With transition-state theory on optB88-vdW//r2SCAN+rVV10, we obtain for MoCl5 adsorbed on bare Pt(111) (1.07 nm² cell, gas at 10 Pa) (remark: not checked against measurements; includes a change of the surface's moments; its electronic state is in doubt) a log10 θ_mol,eq (fractional, non-reactive) at 250 °C of 0.0.
With transition-state theory on ωB97M-V//r2SCAN+rVV10, we obtain for bis(ethylcyclopentadienyl)ruthenium adsorbed on a full inhibitor layer of acetylacetone (enol) (bound by Hacac + NH2* → C5H7O2* + NH3; 3.4 per nm²), less one molecule per cell, on a-Si3N4 with 4.3 NH2/nm² and 4.3 NH/nm² (1.16 nm² surface unit cell, gas-phase pressure of 10 Pa) (remark: not checked against measurements; one patch of a glass that a learned potential made; the slab has a lower form; with estimated vibrations) a log10 θ_mol,eq (fractional, non-reactive) at 250 °C of -6.1.
Calculations on trimethylaluminium adsorbed on a full inhibitor layer of acetic acid (bound by AcOH + OH* → C2H3O2* + H2O; 5.4 per nm²) on amorphous Al2O3 surface with an OH density of 7.2 nm⁻² (1.11 nm² surface unit cell, gas-phase pressure of 10 Pa) with transition-state theory on ωB97M-V//r2SCAN+rVV10 (remark: not checked against measurements; one patch of a glass that a learned potential made; the reference layer relaxed to a lower form; the slab has a lower form; with estimated vibrations) yield a log10 θ_mol,eq (fractional, non-reactive) at 250 °C of -1.8.
With transition-state theory on r2SCAN+rVV10, we obtain for HfCl4 adsorbed on a full inhibitor layer of butylphosphonic acid (bound by BuPO3H2 + OH* → PC4H10O3* + H2O; 3.4 per nm²), less one molecule per cell, on amorphous TiO2 surface with an OH density of 4.1 nm⁻² (1.46 nm² surface unit cell, gas-phase pressure of 10 Pa) (remark: not checked against measurements; a better pose may have been missed; one patch of a glass that a learned potential made; the reference layer relaxed to a lower form; with estimated vibrations) a log10 θ_mol,eq (fractional, non-reactive) at 250 °C of -0.4.
Calculations on Hf(NO3)4 adsorbed on methylated amorphous SiO2 (a model of SiOCH), with 2.8 Si-CH3 and 1.4 OH per nm² (1.45 nm² cell, gas at 10 Pa) with transition-state theory on optB88-vdW//r2SCAN+rVV10 (remark: not checked against measurements; one patch of a glass that a learned potential made; the slab may have a lower form) yield a log10 θ_mol,eq (fractional, non-reactive) at 250 °C of -5.1.
Calculations on Mo(CO)6 adsorbed on a full inhibitor layer of 1,3-dimethylimidazol-2-ylidene (bound by IMe → C5H7N2* + ½ H2; 2.6 per nm²) on bare molybdenum(110) (1.54 nm² surface unit cell, gas-phase pressure of 10 Pa) with transition-state theory on r2SCAN+rVV10 (remark: not checked against measurements; the adsorbed precursor has a lower state, perhaps behind a barrier; with estimated vibrations) yield a log10 θ_mol,eq (fractional, non-reactive) at 250 °C of -7.8.
Calculations on methoxo(methyl)bis(methylcyclopentadienyl)hafnium adsorbed on a full inhibitor layer of acetic acid (bound by AcOH → C2H3O2* + ½ H2; 7.6 per nm²), less one molecule per cell, on bare ruthenium(0001) (1.57 nm² surface unit cell, gas-phase pressure of 10 Pa) with transition-state theory on rev-vdW-DF2//r2SCAN+rVV10 (remark: not checked against measurements; with estimated vibrations) yield a log10 θ_mol,eq (fractional, non-reactive) at 250 °C of -10.9.
Calculations on FC6H4NH2 adsorbed on bare W(110) (1.13 nm² cell, gas at 10 Pa) with transition-state theory on r2SCAN+rVV10 yield a log10 θ_mol,eq (fractional, non-reactive) at 250 °C of 0.0.
Calculations on bis(tert-butylimido)bis(dimethylamido)molybdenum adsorbed on a full inhibitor layer of aniline (bound by aniline → C6H6N* + ½ H2; 4.5 per nm²) on bare TiN(100) surface (1.78 nm² surface unit cell, gas-phase pressure of 10 Pa) with transition-state theory on r2SCAN+rVV10 (remark: not checked against measurements; its electronic state is in doubt; with estimated vibrations) yield a log10 θ_mol,eq (fractional, non-reactive) at 250 °C of -9.8.
With transition-state theory on r2SCAN+rVV10, we obtain for Hf(NO3)4 adsorbed on a full inhibitor layer of butanethiol (bound by BuSH → C4H9S* + ½ H2; 6.1 per nm²), less one molecule per cell, on bare Cu(111) (1.48 nm² cell, gas at 10 Pa) (remark: not checked against measurements; the adsorbed precursor is ionized, so this holds only at about one per cell; with estimated vibrations) a log10 θ_mol,eq (fractional, non-reactive) at 250 °C of -5.3.
With transition-state theory on HSE06-D3(BJ)//r2SCAN+rVV10, we obtain for pivalic acid adsorbed on amorphous HfO2 with 6.7 OH per nm² (1.19 nm² cell, gas at 10 Pa) (remark: not checked against measurements; one patch of a glass that a learned potential made) a log10 θ_mol,eq (fractional, non-reactive) at 250 °C of 0.0.
Calculations on B2H6 adsorbed on Si(100)-(2×1) with two Cl per dimer, one on each dimer atom (1.18 nm² surface unit cell, gas-phase pressure of 10 Pa) with transition-state theory on ωB97M-V//r2SCAN+rVV10 (remark: not checked against measurements) yield a log10 θ_mol,eq (fractional, non-reactive) at 250 °C of -8.6.
With transition-state theory on rev-vdW-DF2//r2SCAN+rVV10, we obtain for MoCl5 adsorbed on a full inhibitor layer of bis(dimethylamino)dimethylsilane (bound by SiMe2(NMe2)2 + H* → SiC4H12N* + C2H7N; 1.4 per nm²) on Cu2O(100) with bridging OH at an areal density of 5.6/nm², standing in for copper's native oxide (1.43 nm² surface unit cell, gas-phase pressure of 10 Pa) (remark: not checked against measurements; with estimated vibrations) a log10 θ_mol,eq (fractional, non-reactive) at 400 °C of -1.7.
Calculations on H2O adsorbed on a full inhibitor layer of aniline (bound by aniline → C6H6N* + ½ H2; 2.0 per nm²) on bare cobalt(0001) (1.47 nm² surface unit cell, gas-phase pressure of 10 Pa) with transition-state theory on optB88-vdW//r2SCAN+rVV10 (remark: r2SCAN+rVV10 missed its lab check on layers' densities and losses; includes a rearrangement of the surface) yield a log10 θ_mol,eq (fractional, non-reactive) at 250 °C of -7.1.
With transition-state theory on HSE06-D3(BJ)//r2SCAN+rVV10, we obtain for tetrakis(dimethylamido)hafnium adsorbed on a full inhibitor layer of bis(dimethylamino)dimethylsilane (bound by SiMe2(NMe2)2 + H* → SiC4H12N* + C2H7N; 2.3 per nm²), less one molecule per cell, on hydroxylated monoclinic ZrO2(-111), with 4.5 bridging OH per nm² (1.33 nm² cell, gas at 10 Pa) (remark: not checked against measurements; with estimated vibrations) a log10 θ_mol,eq (fractional, non-reactive) at 250 °C of -1.7.